{"formula": "gaseous GaMe2Br", "xc": "PBE0-D3(BJ)", "Ga-C distance (centre to ligand) [Å]": 1.944, "Ga-Br distance (centre to ligand) [Å]": 2.314, "intrinsic atomic orbital charge on the central Ga [e]": 0.86, "Bader charge on the central Ga [e]": 1.33}
{"formula": "ZrO2:Sc,Nb (6.25 and 6.25 cat%, respectively) in the monoclinic P21/c phase", "case": "zero pressure, one Zr28Sc2Nb2O64 SQS", "xc": "HSE06 on r2SCAN+rVV10 geometries", "remark": "not checked against measurements", "energy relative to the polar Pca21 phase [meV per formula unit]": -61.3}
{"formula": "monoclinic HfO2(001) on amorphous SiO2", "case": "O atom (bonded to 2 Si at 1.63 to 1.64 Å with an angle of 134°; 5.4 Å from the defect's centre; 3.6 Å into the amorphous SiO2 from the interface) at an O vacancy (charge 0; 0.5 Å into the monoclinic HfO2 from the interface) in a stack", "xc": "PBEsol ΔSCF on HSE06 geometries", "remark": "atoms' shifts narrowly missed their lab check; one small model of the interface; includes this model's interface dipole", "core-level O 1s binding-energy shift (relative to the mean line inside the monoclinic HfO2 without the defect) [eV]": 1.58, "initial-state part of the O 1s shift (relative to the mean line inside the monoclinic HfO2 without the defect) [eV]": 0.07, "final-state (screening) part of the O 1s shift (relative to the mean line inside the monoclinic HfO2 without the defect) [eV]": 1.51}
{"formula": "Si3N4(0001) (β phase, OH: 6.0 nm⁻², NH: 6.0 nm⁻²)", "case": "N atom (in C8H25HfN4; bonded to 2 C and Hf; one of 3 alike) of reacted Hf(NMe2)4 (turned into C8H25HfN4 (with H from the slab, on O)), adsorbate coverage of 0.67 per nm²", "xc": "PBEsol ΔSCF on r2SCAN+rVV10 geometries", "remark": "not checked against measurements; the surface is metastable, as it has a lower form; other products may be lower", "core-level N 1s binding-energy shift (relative to N bonded to 2 C and Hf in gaseous Hf(NMe2)4) [eV]": -0.13}
{"formula": "nitrided SiO2 on (001) silicon", "case": "O atom (bonded to 2 Si at 1.63 to 1.64 Å with an angle of 152°; 1.6 Å from the defect's centre; 5.5 Å into the amorphous SiO2 from the interface) at a Si dangling bond (backed by three O) (charge 0; spin moment 1 μB; 5.9 Å into the amorphous SiO2 from the interface) in a stack", "xc": "HSE06 ΔSCF", "remark": "atoms' shifts narrowly missed their lab check; one small model of the interface; the mean of any spin-split line", "core-level O 1s binding-energy shift (relative to the same atom without the defect) [eV]": -0.13}
{"formula": "H/Si0.5Ge0.5(100)-(2×1) (two H per dimer, one on each atom)", "case": "Si2H6 adsorbed, A = 1.22 nm² per cell", "xc": "ωB97M-V//r2SCAN+rVV10", "remark": "not checked against measurements; one random arrangement of the alloy", "molecular adsorption energy (negative if bound) [eV]": -0.50}
{"formula": "reaction Ti(CH3CH(CH3)O)3(NH2)* → Ti(CH3CH(CH3)O)2(NH2)* + CH3CH(CH3)O* on N/Ti-terminated TiN(100)", "xc": "harmonic transition-state theory on rev-vdW-DF2", "remark": "this method missed its lab check on barriers", "log10 of the forward rate constant in s⁻¹ (200 °C)": -4.4, "log10 of the forward rate constant in s⁻¹ (300 °C)": -1.3, "log10 of the forward rate constant in s⁻¹ (400 °C)": 0.9, "log10 of the backward rate constant in s⁻¹ (300 °C, per site at unit coverages)": 8.6}
{"formula": "amorphous SiO2 on amorphous InGaZnO4 (model 2)", "case": "N on O's site with added H (charge +4; spin moment 2 μB; 2.6 Å into the amorphous InGaZnO4 from the interface; nearest its centre are O at 1.5 Å, H at 1.6 Å and N at 1.6 Å) in a stack", "xc": "PBEsol on HSE06 geometries", "remark": "atoms' shifts narrowly missed their lab check; one small model of the interface; includes a wider rearrangement of the stack", "initial-state In 3d binding-energy shift caused by the defect (one atom 3.7 Å from the defect's centre) [eV]": 1.30, "initial-state O 1s binding-energy shift caused by the defect (one atom 3.9 Å from the defect's centre) [eV]": 1.34, "initial-state O 1s binding-energy shift caused by the defect (one atom 4.1 Å from the defect's centre) [eV]": 0.55, "initial-state O 1s binding-energy shift caused by the defect (one atom 4.2 Å from the defect's centre) [eV]": 1.20, "initial-state O 1s binding-energy shift caused by the defect (one atom 4.4 Å from the defect's centre) [eV]": 0.53}
{"formula": "interstitial N at the coincidence interface of Al3Sc(111) with O-terminated α-quartz SiO2(0001)", "case": "one solute atom per 0.87 nm², matched at 3:4 surface cells, rotated by 30°, SiO2 strained by 1.7% and 1.7%", "xc": "r²SCAN", "remark": "this method missed its lab check; an idealized interface, with no sites tried inside the SiO2; the partner has distorted; a lower structure may exist; the conductor would break within itself first; the fracture surfaces are metastable; the bare oxygen-rich face may have a lower form", "Rice-Wang change in the work of separation per solute atom (negative if embrittling) (solute on the Al3Sc fracture surface) [eV]": 0.71, "change in the work of separation per area (solute on the Al3Sc fracture surface) [J/m²]": 0.13}
{"formula": "Ca-doped polar orthorhombic HfO2 (Pca2₁) with Ca on 3.12% of cation sites and charge-compensating vacancies on 1.56% of O sites", "case": "(001)-oriented film at +3% biaxial strain, single Hf31CaO63 special quasirandom structure", "xc": "r2SCAN+rVV10", "volume per cation site [Å³]": 34.74, "mean polar displacement of the anions from their fluorite sites [Å]": 0.235, "mean in-plane stress (positive if tensile) [GPa]": 11.3}
{"formula": "*CHC → *C2 + *H on the Al/Sc-terminated Al3Sc(111) facet", "xc": "harmonic transition-state theory on rev-vdW-DF2", "remark": "this method missed its lab check on barriers; the surface itself rearranges", "log10 of the forward rate constant in s⁻¹ (200 °C)": 5.0, "log10 of the forward rate constant in s⁻¹ (300 °C)": 6.4, "log10 of the forward rate constant in s⁻¹ (400 °C)": 7.5, "log10 of the backward rate constant in s⁻¹ (300 °C, per site at unit coverages)": 3.6}
{"formula": "monoclinic HfO2", "case": "(Si_Hf + Sc_Hf) complex, charge -1, C1 symmetry, atom: the defect's Si, with 4 O as neighbours", "xc": "r²SCAN", "on-site force constant (stiffest axis, with all other atoms held) [eV/Å²]": 40.7, "on-site force constant (middle axis, with all other atoms held) [eV/Å²]": 35.8, "on-site force constant (softest axis, with all other atoms held) [eV/Å²]": 27.9}